Computed values

| Crystal | Symmetry | System | Theory | Local moment on the gadolinium atoms nearest the surface [μ_B] |
|---|---|---|---|---|
| rhombohedral Bi1 Gd6 O12 | No. 148 | (14-50) slab, terminated by 2 O, with Gd6BiO8 beneath | r2SCAN meta-GGA | 6.77 |